{"compound": "a-InGaZnO (In:Ga:Zn = 1:3:6)", "system": "O atom (bonded to 2 In and 2 Zn; 3.68 Å from the defect) at an O vacancy holding one H (charge -1; as H on metal; the missing O was bonded to 1 In and 2 Zn; nearest metals Zn at 1.8 Å, In at 2.1 Å, Zn at 2.8 Å, Zn at 2.8 Å and Zn at 3.0 Å)", "method": "LAK on r2SCAN geometries", "remark": "such values missed their lab check; a learned potential made the glass; it may ionize in a larger cell; metals trap two of the electrons, and in HSE06 such forms are almost never as stable as charge +1", "¹⁷O quadrupole coupling C_Q (eQV_zz/h) [MHz]": 2.27}
{"compound": "amorphous indium gallium oxide with an atomic In:Ga ratio of 1:5", "system": "O atom (bonded to 1 In and 2 Ga; 3.17 Å from the defect) at interstitial H (charge -1; as a hydroxyl; nearest metals Ga at 2.6 Å, Ga at 2.6 Å, In at 2.8 Å, Ga at 3.1 Å and Ga at 3.1 Å)", "method": "r2SCAN", "remark": "such values missed their lab check; a learned potential made the glass; metals trap two of the electrons, and in HSE06 such forms are almost never as stable as charge +1", "¹⁷O quadrupole coupling C_Q (eQV_zz/h) [MHz]": 4.71, "quadrupolar asymmetry parameter η_Q": 0.35}
{"compound": "amorphous gallium zinc oxide with an atomic Ga:Zn ratio of 1:1", "system": "O atom (bonded to 1 Ga and 2 Zn; 3.45 Å from the defect) at an O vacancy (charge +2; the missing O was bonded to 1 Ga and 3 Zn; nearest metals Ga at 2.5 Å, Zn at 2.6 Å, Zn at 2.7 Å, Zn at 2.8 Å and Ga at 3.6 Å)", "method": "HSE06 on r2SCAN geometries", "remark": "such values missed their lab check; a learned potential made the glass; includes a lasting rearrangement of the glass; the sign means little, as η is near 1", "¹⁷O quadrupole coupling C_Q (eQV_zz/h) [MHz]": -4.01}
{"compound": "a-InGaZnO (In:Ga:Zn = 4:1:1)", "system": "O atom (of a hydroxyl; neighbours In at 2.11 Å (which has 5 O), Zn at 2.12 Å (4 O), Zn at 2.42 Å (5 O); H at 0.985 Å; 0.99 Å from the defect) at interstitial H (charge -1; as a hydroxyl; nearest metals Zn at 2.3 Å, Ga at 2.5 Å, In at 2.5 Å, Zn at 2.7 Å and Ga at 2.8 Å)", "method": "r2SCAN", "remark": "such values missed their lab check; a learned potential made the glass; it may ionize in a larger cell; metals trap two of the electrons, and in HSE06 such forms are almost never as stable as charge +1", "¹⁷O quadrupole coupling C_Q (eQV_zz/h) [MHz]": -5.06, "quadrupolar asymmetry parameter η_Q": 0.77}
{"compound": "a-InGaZnO4 (cooling rate 270 K/ps)", "system": "O atom (bonded to 2 In and 2 Ga; to 1 In and 2 Ga without the defect; 2.88 Å from the defect) at an O vacancy (charge 0; the missing O was bonded to 2 In and 1 Ga; nearest metals In at 1.0 Å, In at 2.2 Å, Ga at 2.9 Å, Ga at 3.4 Å and Zn at 3.7 Å)", "method": "r2SCAN", "remark": "such values missed their lab check; a learned potential made the glass; the structure isn't a minimum in HSE06", "¹⁷O quadrupole coupling C_Q (eQV_zz/h) [MHz]": 1.98, "quadrupolar asymmetry parameter η_Q": 0.80}
{"compound": "amorphous indium zinc oxide with an atomic In:Zn ratio of 1:3", "system": "O atom (bonded to 1 In and 3 Zn at 1.89 to 2.15 Å), quenched structure 4, no defects", "method": "HSE06 on r2SCAN geometries", "remark": "such values missed their lab check; a learned potential made the glass", "¹⁷O quadrupole coupling C_Q (eQV_zz/h) [MHz]": -1.74}
{"compound": "amorphous In-Ga oxide (In:Ga = 3:1)", "system": "O atom (bonded to 3 In and 1 Ga; 3.87 Å from the defect) at an O vacancy holding two H (charge 0; as two H on metals; the missing O was bonded to 1 In and 2 Ga; nearest metals Ga at 1.9 Å, Ga at 2.0 Å, In at 2.3 Å, In at 3.2 Å and Ga at 3.2 Å)", "method": "HSE06 on r2SCAN geometries", "remark": "such values missed their lab check; a learned potential made the glass", "¹⁷O quadrupole coupling C_Q (eQV_zz/h) [MHz]": -2.24}
{"compound": "a-InGaZnO (In:Ga:Zn = 1:2:1)", "system": "O atom (bonded to 1 In, 2 Ga and 1 Zn; 3.32 Å from the defect) at interstitial H (charge -1; as a hydroxyl; nearest metals Ga at 2.5 Å, Ga at 2.6 Å, Ga at 2.6 Å, Ga at 2.6 Å and In at 2.6 Å)", "method": "r2SCAN", "remark": "such values missed their lab check; a learned potential made the glass; metals trap two of the electrons, and in HSE06 such forms are almost never as stable as charge +1", "¹⁷O quadrupole coupling C_Q (eQV_zz/h) [MHz]": 2.13, "quadrupolar asymmetry parameter η_Q": 0.36}
{"compound": "amorphous Ga2O3", "system": "O atom (bonded to 4 Ga at 1.93 to 2.06 Å), defect-free, quenched sample 4", "method": "LAK on r2SCAN geometries", "remark": "such values missed their lab check; a learned potential made the glass; the sign means little, as η is near 1", "¹⁷O quadrupole coupling C_Q (eQV_zz/h) [MHz]": -1.81}
{"compound": "amorphous indium zinc oxide with an atomic In:Zn ratio of 1:5", "system": "O atom (bonded to 1 In and 3 Zn at 1.90 to 2.23 Å), quenched structure 1, no defects", "method": "r2SCAN with semicore states", "remark": "such values missed their lab check; a learned potential made the glass", "¹⁷O quadrupole coupling C_Q (eQV_zz/h) [MHz]": -2.44}
{"compound": "amorphous In-Ga-Zn oxide (In:Ga:Zn = 3:1:2)", "system": "O atom (bonded to 2 In and 2 Zn at 1.96 to 2.13 Å), defect-free, quenched sample 4", "method": "LAK on r2SCAN geometries", "remark": "such values missed their lab check; a learned potential made the glass", "¹⁷O quadrupole coupling C_Q (eQV_zz/h) [MHz]": 0.87}
{"compound": "a-InGaZnO (In:Ga:Zn = 2:3:1)", "system": "O atom (bonded to 2 Ga; to 2 Ga and 1 Zn without the defect; 2.67 Å from the defect) at interstitial H (charge -1; as H on metal; nearest metals Ga at 1.6 Å, Zn at 1.7 Å, Ga at 2.5 Å, Ga at 3.0 Å and In at 3.0 Å)", "method": "HSE06 on r2SCAN geometries", "remark": "such values missed their lab check; a learned potential made the glass; usually not the lowest form at this charge; includes a lasting rearrangement of the glass", "¹⁷O quadrupole coupling C_Q (eQV_zz/h) [MHz]": 4.79}